{"compound": "CaO3", "space_group": "Aea2", "system": "+1% biaxial strain in the (001) plane", "method": "PBEsol", "total energy per atom referenced to zero strain [meV/atom]": 0.903, "⟨σ_∥⟩ (tension positive) [GPa]": 1.228}
{"compound": "tetragonal PtCu2Al", "space_group": "I-4m2, tetragonal", "method": "EAM (force field)", "polycrystalline shear modulus in the Voigt-Reuss-Hill approximation [GPa]": 36.36, "Hill-averaged Young's modulus [GPa]": 99.64, "stiffness matrix element C11 [GPa]": 161.4, "stiffness matrix element C12 [GPa]": 111.0, "stiffness matrix element C13 [GPa]": 117.6, "stiffness matrix element C33 [GPa]": 139.0}
{"compound": "CaIrGaZn", "space_group": "R3m", "method": "PBEsol", "remark": "without LO-TO splitting", "highest-frequency Γ mode without LO–TO splitting [cm⁻¹]": 231}
{"compound": "Sc2Mn2CoNi3", "space_group": "Fmmm", "method": "PBEsol", "remark": "doubtful: it relaxed to a cell whose proportions differ from the given one's by over 8%", "polycrystalline longitudinal sound velocity [km s⁻¹]": 5.617, "transverse elastic wave velocity in the polycrystal [km s⁻¹]": 2.829, "elastic-constant Debye temperature T_D [K]": 400.7}
{"compound": "monoclinic LaO2", "space_group": "C2/m, monoclinic", "method": "HSE06", "cell volume per atom [Å3/atom]": 15.4}
{"compound": "Cs2Pb2BrCl5", "space_group": "Cm", "method": "r2SCAN", "remark": "without LO-TO splitting", "highest-frequency Γ mode without LO–TO splitting [cm⁻¹]": 224}
{"compound": "orthorhombic ordered BaScAs0.5P0.5", "space_group": "Imma, orthorhombic", "method": "HISS", "density of states within about 0.4 eV of the Fermi energy [states/eV per atom]": 0.471, "alloy formation enthalpy from the P4/nmm parent compounds BaScAs and BaScP [meV/atom]": 2.499}
{"compound": "tetragonal LaZr3", "space_group": "P4/mmm, tetragonal", "method": "r2SCAN", "lowest zone-centre optic mode frequency (negative when imaginary) [cm⁻¹]": 54.48}
{"compound": "Zr2VCr", "space_group": "R-3m", "method": "PBEsol+DMFT", "largest local d moment surviving at long times in the paramagnet [μB]": 2.014, "largest instantaneous d-shell magnetic moment [μB]": 2.723}
{"compound": "trigonal ordered Sn0.25Si0.75", "space_group": "P3m1, trigonal", "system": "-3% strain along the [0001] axis, no transverse cell relaxation", "method": "r2SCANh", "remark": "doubtful", "calculated band gap [eV]": 0.52}
{"compound": "stannite Cu2MnSnSe4", "space_group": "I-42m", "method": "r2SCAN", "lattice constant a [Å]": 5.764, "cell parameter along the c axis [Å]": 11.41, "mass per unit volume [g cm⁻³]": 5.403, "average nearest-neighbour interatomic distance [Å]": 2.453, "minimum first-shell coordination distance d_min of Cu [Å]": 2.416, "longest Cu–X distance (X = first-shell neighbor) [Å]": 2.416, "measured": "a = 5.764 Å (tetragonal), density 5.43 g/cm³ (tetragonal, X-ray density)"}
{"compound": "cubic Zn6TiO8", "space_group": "Fm-3m, cubic", "method": "DSH", "calculated E_g (direct) [eV]": 4.355}
{"compound": "monoclinic ordered AgBSe0.5Te1.5", "space_group": "C2, monoclinic", "system": "biaxial ε_∥ = +3%, (001) plane", "method": "r2SCAN", "longest B–X distance (X = first-shell neighbor) [Å]": 2.339, "relative change in the (001) interplanar spacing [%]": -3.279}
{"compound": "monoclinic InAl3Ga3P4Sb3", "space_group": "Cm, monoclinic", "system": "biaxial ε_∥ = +3%, (001) plane", "method": "SevenNet-0+D3(BJ) (machine-learned potential)", "cell volume per atom [Å3/atom]": 24.6}
{"compound": "rhombohedral ordered MgSe0.5Te0.5", "space_group": "R-3m, rhombohedral", "system": "-0.5% strain applied along the [1-100] axis", "method": "optB88-vdW", "calculated band gap [eV]": 0.52}
{"compound": "hexagonal SnFe3Ge2", "space_group": "P6/mmm, hexagonal", "system": "-1.5% strain along the [11-20] axis, no transverse cell relaxation", "method": "r2SCAN", "net magnetic moment μ [μB per atom]": 1.08}
{"compound": "tetragonal Ba2HfS2Se2", "space_group": "I4/mmm, tetragonal", "method": "SG4", "polycrystalline shear modulus in the Voigt-Reuss-Hill approximation [GPa]": 30.39, "Hill-averaged Young's modulus [GPa]": 77.77, "stiffness matrix element C11 [GPa]": 133.0, "stiffness matrix element C12 [GPa]": 29.62, "stiffness matrix element C13 [GPa]": 25.40}
{"compound": "cubic K2TaBiO6", "space_group": "Fm-3m, cubic", "method": "rev-vdW-DF2", "cell volume per atom [Å3/atom]": 13.8}
{"compound": "monoclinic Pb2ZnO2BrCl", "space_group": "Cm, monoclinic", "method": "rVV10", "direction-averaged hole mass m_h (harmonic mean) [m₀]": 1.068, "polycrystalline shear modulus in the Voigt-Reuss-Hill approximation [GPa]": 18.22, "Hill-averaged Young's modulus [GPa]": 47.85, "highest phonon frequency at q = 0 for the cell used in the calculation [cm⁻¹]": 567.0, "alloy formation enthalpy from the C2/m parent compounds Pb2ZnO2Br2 and Pb2ZnO2Cl2 [meV/atom]": 2.571, "Poisson's ratio (Hill)": 0.313}
{"compound": "MgPd2O3", "space_group": "C2/m", "system": "on the lattice of MgNi2O3", "method": "PET-OMat-S (machine-learned potential)", "highest phonon frequency at q = 0 for the cell used in the calculation [cm⁻¹]": 549.4}
{"compound": "triclinic HgGaAlSeTe3", "space_group": "P1, triclinic", "method": "mBEEF", "cell volume per atom [Å3/atom]": 31.9}
{"compound": "monoclinic Zn3PI3", "space_group": "Pm, monoclinic", "system": "-2.4% strain applied along the [100] axis", "method": "HSE06", "calculated band gap [eV]": 3.02}
{"compound": "hexagonal WReS4", "space_group": "P-6m2, hexagonal", "method": "rVV10", "E_f [eV/atom]": -0.62}
{"compound": "tetragonal ordered Mg0.4Hg0.4Zn0.2S", "space_group": "I-4m2, tetragonal", "method": "r2SCAN", "direction-averaged hole mass m_h (harmonic mean) [m₀]": 0.465}